free-standing rock-salt (Fm-3m) MgO(110) slab with 10 cation layers, 2×2 cell, with 1 × (3 O replaced by 2 N) on each face per 50 Å² cell by r²SCAN+rVV10 (remark: not checked against measurements) => diagonal component of the surface stress tensor along the 5.92 Å cell edge (tension positive) -5.20 N/m, surface stress f_⊥ (perpendicular to the 5.92 Å cell edge, positive for tension) 0.20 N/m, magnitude of the surface shear stress along the 5.92 Å cell edge 0.00 N/m